Calculated properties

Task: estimate the r2SCAN-D4//ωB97X-D3(BJ) result for the gas-phase silylation MnCp2 + SiH4 → Mn(SiH3)Cp + CpH (remark: not checked against measurements; a ground state's spin is unsure).
Answer: activation enthalpy at 298 K (from separated reactants, sextet path) 106.9 kJ/mol